Computed values

w-AlN, Ca-on-Al substitution complexed with a H interstitial, charge -1, spin 1/2, about Cs symmetry, nucleus: Al with 4 N at 1.88 to 1.90 Å, 4.02 Å from the atom with the most spin by HSE06 (remark: this charge is never the stable one; the isotropic part lacks core polarization) -> smallest-magnitude principal component of A(²⁷Al) 21.6 MHz, principal ²⁷Al hyperfine coupling of second-largest magnitude 21.6 MHz, largest-magnitude principal value of the ²⁷Al hyperfine tensor 28.2 MHz